Simulation summary

tetragonal TiNi2Al3 [P4/mmm], Ta dopant on a Ti site (Ta(Ti)), 1 in every 4 substituted by optB88-vdW => density of states within about 0.4 eV of the Fermi level 0.505 states/eV per atom